Calculated properties

compound	space group	case	theory	remark	E$_{f}$ [eV]
ScHf$_{3}$Zr$_{2}$	No. 189	neutral vacant Zr site, 48-atom cell, from the pure elements	optB88-vdW	doubtful: it includes the strain energy of another functional's geometry	2.4